Simulation summary

LaCuAl3 in I4mm by r²SCAN+rVV10 => volume 19.4 Å³ per atom